Calculated properties

compound, symmetry, theory, result
tetragonal La2Ag, I4/mmm, r²SCAN, mean Bader charge (La) 0.72 e; mean Bader charge (Ag) -1.42 e
monoclinic Cs2NaTiF6, C2/m, r2SCAN+U, mean Bader charge (Cs) 0.92 e; mean Bader charge (Na) 0.90 e; mean Bader charge (Ti) 2.18 e; mean Bader charge (F) -0.82 e
triclinic C32H30N6O6V2, P-1, r2SCAN+rVV10, mean Bader charge (N) -1.26 e; mean Bader charge (H) 0.08 e; mean Bader charge (V) 2.21 e; mean Bader charge (C) 0.22 e; mean Bader charge (O) -1.01 e
Mg5Ta3N8, R-3m, r²SCAN, mean Bader charge (Mg) 1.72 e; mean Bader charge (Ta) 2.48 e; mean Bader charge (N) -2.01 e
monoclinic K3ErSc2S6, C2/m, r²SCAN, mean Bader charge (K) 0.80 e; mean Bader charge (Er) 1.97 e; mean Bader charge (Sc) 1.90 e; mean Bader charge (S) -1.36 e
tetragonal V6FeCo, I4/mmm, r²SCAN, mean Bader charge (V) 0.33 e; mean Bader charge (Fe) -0.92 e; mean Bader charge (Co) -1.06 e
danburite (CaSi2B2O8), -, r²SCAN, mean Bader charge (Ca) 1.69 e; mean Bader charge (Si) 3.34 e; mean Bader charge (B) 2.45 e; mean Bader charge (O) -1.66 e
monoclinic (NH4)3Zr2(SO4)F9·2H2O, C2/m, r2SCAN+rVV10, mean Bader charge (N) -1.15 e; mean Bader charge (H) 0.54 e; mean Bader charge (Zr) 2.88 e; mean Bader charge (S) 4.06 e; mean Bader charge (O) -1.38 e; mean Bader charge (F) -0.76 e
In(SeH)Se, Pc, r2SCAN+rVV10, mean Bader charge (In) 1.10 e; mean Bader charge (H) -0.05 e; mean Bader charge (Se) -0.53 e
tetragonal Y2AuAl8, P4/mmm, r²SCAN, mean Bader charge (Y) 1.27 e; mean Bader charge (Au) -3.83 e; mean Bader charge (Al) 0.16 e
Y4PtCu3, Pmm2, r²SCAN, mean Bader charge (Y) 1.57 e; mean Bader charge (Pt) -2.09 e; mean Bader charge (Cu) -1.40 e
monoclinic Ac2MgZrO6, P21/c, r²SCAN, mean Bader charge (Mg) 1.76 e; mean Bader charge (Ac) 2.26 e; mean Bader charge (Zr) 2.59 e; mean Bader charge (O) -1.48 e
monoclinic IrPt3Sn4, P2/m, r²SCAN, mean Bader charge (Ir) -0.95 e; mean Bader charge (Pt) -0.92 e; mean Bader charge (Sn) 0.92 e
cubic Tb10Mn13C18, I-43m, r²SCAN, mean Bader charge (Tb) 1.76 e; mean Bader charge (Mn) 0.59 e; mean Bader charge (C) -1.41 e
rhombohedral K4LiRh3O8, R-3m, r²SCAN, mean Bader charge (K) 0.82 e; mean Bader charge (Li) 0.91 e; mean Bader charge (Rh) 1.46 e; mean Bader charge (O) -1.07 e
monoclinic La4IrPtAu2, P2/m, r²SCAN, mean Bader charge (La) 1.52 e; mean Bader charge (Ir) -1.86 e; mean Bader charge (Pt) -1.69 e; mean Bader charge (Au) -1.26 e
hexagonal TiTaSnC, P-6m2, r²SCAN, mean Bader charge (Ti) 1.49 e; mean Bader charge (Ta) 1.32 e; mean Bader charge (Sn) -0.77 e; mean Bader charge (C) -2.04 e
monoclinic TlLa(CO3)2, C2/c, r²SCAN, mean Bader charge (Tl) 0.85 e; mean Bader charge (La) 2.31 e; mean Bader charge (C) 2.36 e; mean Bader charge (O) -1.31 e
monoclinic Sr4Mg3Ga2, C2/m, r²SCAN, mean Bader charge (Sr) 1.14 e; mean Bader charge (Mg) 0.21 e; mean Bader charge (Ga) -2.60 e
monoclinic Ta2NbZn, P21/m, r²SCAN, mean Bader charge (Ta) 0.05 e; mean Bader charge (Nb) 0.38 e; mean Bader charge (Zn) -0.48 e
tetragonal LaZr2Pd9, P4/mmm, r²SCAN, mean Bader charge (La) 1.44 e; mean Bader charge (Zr) 1.81 e; mean Bader charge (Pd) -0.56 e
orthorhombic Sc2PtB6, Pbam, r²SCAN, mean Bader charge (Sc) 1.63 e; mean Bader charge (Pt) -0.53 e; mean Bader charge (B) -0.46 e
monoclinic FrK5Br6, C2/m, r2SCAN+rVV10, mean Bader charge (Fr) 0.82 e; mean Bader charge (K) 0.84 e; mean Bader charge (Br) -0.84 e
trigonal Tl3Bi2Cl6F3, P321, r2SCAN+rVV10, mean Bader charge (Tl) 0.79 e; mean Bader charge (Bi) 1.94 e; mean Bader charge (Cl) -0.64 e; mean Bader charge (F) -0.80 e